Cd3SSeTe [P3m1, no. 156], (11-20) surface plane, thickness t = 4.4 Å | PET-MAD-S 1.6+D3(BJ) (machine-learned potential) | surface energy: 0.4 J/m²
TiNbAl4 [Amm2, no. 38], (010) surface plane, thickness t = 5.9 Å | DFT-PBE | surface energy: 1.9 J/m²
MnCoS2 [R-3m, no. 166], (11-20) surface plane, thickness t = 3.4 Å | DFT-PBEsol (remark: doubtful) | surface energy: 0.4 J/m²
TiPtSi [Pnma, no. 62], (010) surface plane, thickness t = 9.4 Å | DFT-PBEsol | surface energy: 2.6 J/m²